- Ta₈Se₃S [I4mm]: rev-vdW-DF2 density of states within about 0.4 eV of the Fermi level 0.586 states/eV per atom, energy of mixing from Ta2Se and Ta2S in the P4/nmm structure 2.785 meV/atom